Calculated properties

Crystal	Space group	Case	Theory	Result
monoclinic ZnCdN4F4	C2/m, no. 12	-	r²SCAN+D3(BJ)	volume 14.8 Å³/atom
orthorhombic ordered Sn0.375Ge0.625	Pmm2, no. 25	-	SevenNet-l3i5 (machine-learned potential)	volume 27.8 Å³/atom
trigonal SrGaP	P3m1, no. 156	-	GGA-PBEsol	Hill shear modulus 29.65 GPa; Young's modulus E in the Hill approximation 74.09 GPa; C11 96.71 GPa; C12 28.00 GPa; C13 34.59 GPa; C33 62.56 GPa
InGaAl2N4	P-42m	at 10 GPa	r²SCAN	a-axis length 4.488 Å; c lattice constant 4.481 Å; density ρ 5.420 g/cm^3; average nearest-neighbour interatomic distance 1.912 Å; minimum first-shell coordination distance d_min of Al 1.879 Å; first-shell Al bond distance (max.) 1.879 Å